First-principles data

Compound	Space group	Method	Energy of mixing from CsBiH and RbBiH in the C2/m structure [meV/atom]
CsRbBi2H2	P1	DFT-PBEsol	3.173